Simulation summary

* cesium titanium iodide CsTiI3 [Pm-3m]: DFT-PBEsol volume 37.1 Å³ per atom